Calculated properties

At the HSE06 level, the (F_O + H_i) complex in alpha-quartz silica (lowest-energy configuration for each charge state) (remark: not checked against measurements) shows a hydrostatic strain-induced shift in formation energy for charge state q = 0 at ΔV/V = -1.5% of 83 meV, a hydrostatic strain-induced shift in formation energy for charge state q = 0 at ΔV/V = +1.5% of -78 meV, a change in defect formation energy at -2% biaxial strain in the (001) plane for charge state 0 of 220 meV, a change in defect formation energy at +2% biaxial strain in the (001) plane for charge state 0 of -189 meV, a change in defect formation energy at -1% strain under uniaxial stress along [100] for charge state 0, most favorable orientation of 25 meV and a change in defect formation energy at +1% strain under uniaxial stress along [100] for charge state 0, most favorable orientation of -63 meV.
At the HSE06 level, the (Vac_O + Vac_O) complex in α-beryllium oxide (lowest-energy configuration for each charge state) (remark: not checked against measurements) shows a change in charged-state formation energy at EF = VBM, q = +1, hydrostatic ΔV/V = -1.5% of -14 meV, a change in charged-state formation energy at EF = VBM, q = +1, hydrostatic ΔV/V = +1.5% of 1 meV, an E_form(ε_biax = -2%) − E_form(ε_biax = 0), (001) plane, q = +1, EF = EV of -71 meV, an E_form(ε_biax = +2%) − E_form(ε_biax = 0), (001) plane, q = +1, EF = EV of 50 meV, a strain-induced shift in formation energy for the lowest-energy defect orientation, uniaxial stress along [100], -1% strain, q = +1, EF = E_VBM of -15 meV and a strain-induced shift in formation energy for the lowest-energy defect orientation, uniaxial stress along [100], +1% strain, q = +1, EF = E_VBM of 12 meV.
According to PBEsol, Si on Ta's site in theta-TaN (P-6m2) (remark: a doubtful electronic state; not checked against measurements) has a ΔEf at a hydrostatic volume change ΔV/V0 = -1.5% of -59 meV, a ΔEf at a hydrostatic volume change ΔV/V0 = +1.5% of 45 meV, a change in defect formation energy at -2% biaxial strain in the (001) plane of -346 meV, a change in defect formation energy at +2% biaxial strain in the (001) plane of 213 meV, a ΔEf at -1% strain under uniaxial stress along [100] of -46 meV and a ΔEf at +1% strain under uniaxial stress along [100] of 54 meV.
According to HSE06, B on Ge's site next to P on Ge's site in diamond-cubic Ge (Fd-3m) (in its lowest form at each charge) has a hydrostatic strain-induced shift in formation energy for charge state q = 0 at ΔV/V = -1.5% of -198 meV, a hydrostatic strain-induced shift in formation energy for charge state q = 0 at ΔV/V = +1.5% of 189 meV, a change in defect formation energy at -2% biaxial strain in the (001) plane, most favorable orientation, charge state 0 of -351 meV, a change in defect formation energy at +2% biaxial strain in the (001) plane, most favorable orientation, charge state 0 of 322 meV, a change in defect formation energy at -1% strain under uniaxial stress along [110] for charge state 0, most favorable orientation of -86 meV and a change in defect formation energy at +1% strain under uniaxial stress along [110] for charge state 0, most favorable orientation of 78 meV.
At the PBEsol level, P on Cu's site in Cu (Fm-3m) (remark: this method missed its lab check) shows a ΔEf at a hydrostatic volume change ΔV/V0 = -1.5% of 15 meV, a ΔEf at a hydrostatic volume change ΔV/V0 = +1.5% of -15 meV, a change in defect formation energy at -2% biaxial strain in the (111) plane of 0 meV, a change in defect formation energy at +2% biaxial strain in the (111) plane of -46 meV, a ΔEf at -1% strain under uniaxial stress along [100] of -3 meV and a ΔEf at +1% strain under uniaxial stress along [100] of -6 meV.
At the HSE06 level, the (Vac_O + Vac_O) complex in theta-alumina (lowest-energy configuration for each charge state) (remark: not checked against measurements) shows a change in charged-state formation energy at EF = VBM, q = +2, hydrostatic ΔV/V = -1.5% of 22 meV, a change in charged-state formation energy at EF = VBM, q = +2, hydrostatic ΔV/V = +1.5% of -38 meV, an E_form(ε_biax = -2%) − E_form(ε_biax = 0), (001) plane, q = +2, EF = EV of -146 meV, an E_form(ε_biax = +2%) − E_form(ε_biax = 0), (001) plane, q = +2, EF = EV of 1 meV, a ΔEf (q = +2, EF = E_VBM) at -1% strain under uniaxial stress along [100] of 3 meV and a ΔEf (q = +2, EF = E_VBM) at +1% strain under uniaxial stress along [100] of -19 meV.
At the PBEsol level, the Pt_Ti defect in C54 titanium disilicide (Fddd, no. 70) (remark: not checked against measurements) shows a ΔEf at a hydrostatic volume change ΔV/V0 = -1.5% of -23 meV, a ΔEf at a hydrostatic volume change ΔV/V0 = +1.5% of 21 meV, a change in defect formation energy at -2% biaxial strain in the (001) plane of -98 meV, a change in defect formation energy at +2% biaxial strain in the (001) plane of -3 meV, a ΔEf at -1% strain under uniaxial stress along [100] of -36 meV and a ΔEf at +1% strain under uniaxial stress along [100] of 25 meV.
According to HSE06, the N_O defect in orthorhombic hafnium oxide (Pca2_1, no. 29) (lowest-energy configuration for each charge state) (remark: the supercell may bias an open shell's anisotropy; not checked against measurements) has a hydrostatic strain-induced shift in formation energy for charge state q = 0 at ΔV/V = -1.5% of 40 meV, a hydrostatic strain-induced shift in formation energy for charge state q = 0 at ΔV/V = +1.5% of -38 meV, a change in defect formation energy at -2% biaxial strain in the (001) plane for charge state 0 of 44 meV, a change in defect formation energy at +2% biaxial strain in the (001) plane for charge state 0 of -40 meV, a strain-induced shift in formation energy for charge state q = 0, uniaxial stress along [100], ε = -1% of 2 meV and a strain-induced shift in formation energy for charge state q = 0, uniaxial stress along [100], ε = +1% of -2 meV.
At the HSE06 level, the Co_Ti defect in anatase titanium dioxide (I4_1/amd, no. 141) (lowest-energy configuration for each charge state) (remark: the supercell may bias an open shell's anisotropy; not checked against measurements) shows a change in charged-state formation energy at EF = VBM, q = -2, hydrostatic ΔV/V = -1.5% of 79 meV, an E_form(ε_biax = -2%) − E_form(ε_biax = 0), (001) plane, q = -2, EF = EV of 349 meV and a strain-induced shift in formation energy for the lowest-energy defect orientation, uniaxial stress along [100], -1% strain, q = -2, EF = E_VBM of 76 meV.
At the PBEsol level, the Ga_Mo defect in α-molybdenum disilicide (I4/mmm, no. 139) (remark: not checked against measurements) shows a ΔEf at a hydrostatic volume change ΔV/V0 = -1.5% of 102 meV, a ΔEf at a hydrostatic volume change ΔV/V0 = +1.5% of -108 meV, a change in defect formation energy at -2% biaxial strain in the (001) plane of 320 meV, a change in defect formation energy at +2% biaxial strain in the (001) plane of -497 meV, a ΔEf at -1% strain under uniaxial stress along [100] of 60 meV and a ΔEf at +1% strain under uniaxial stress along [100] of -89 meV.
At the HSE06 level, the Mo_Si defect in diamond cubic silicon (Fd-3m, no. 227) (lowest-energy configuration for each charge state) shows a change in charged-state formation energy at EF = VBM, q = -1, hydrostatic ΔV/V = -1.5% of 40 meV, a change in charged-state formation energy at EF = VBM, q = -1, hydrostatic ΔV/V = +1.5% of -40 meV and a strain-induced shift in formation energy for the lowest-energy defect orientation, uniaxial stress along [110], -1% strain, q = -1, EF = E_VBM of -74 meV.
At the PBEsol level, the As_Si defect in CaF2-type nickel disilicide (remark: not checked against measurements) shows a ΔEf at a hydrostatic volume change ΔV/V0 = -1.5% of 78 meV, a ΔEf at a hydrostatic volume change ΔV/V0 = +1.5% of -76 meV, a change in defect formation energy at -2% biaxial strain in the (001) plane of 85 meV, a change in defect formation energy at +2% biaxial strain in the (001) plane of -26 meV, a ΔEf at -1% strain under uniaxial stress along [100] of 12 meV and a ΔEf at +1% strain under uniaxial stress along [100] of -6 meV.